Calculated properties

## rutile O2Ti
LDA+U results
calculated largest E_g near the Fermi energy: 2.099 eV
calculated energy gap between occupied and unoccupied states: 2.099 eV
lab value: band gap = 3.05 eV (rutile, 298 K)

## half-Heusler TiPtSn (space group F-43m), V substituting for Ti, 1 in 8
r2SCAN results
remark: doubtful
calculated largest E_g near the Fermi energy: 0.311 eV

## AlN (space group F-43m, No. 216)
PBE0@PBE results
calculated largest E_g near the Fermi energy: 5.226 eV
calculated energy gap between occupied and unoccupied states: 5.226 eV
lab value: band gap = 5.34 eV (zincblende)

## N2SiZn (space group R3m, No. 160), Ge atom occupying a Si lattice site, 1 in 7
HSE06@PBE results
calculated largest E_g near the Fermi energy: 1.896 eV
calculated energy gap between occupied and unoccupied states: 1.896 eV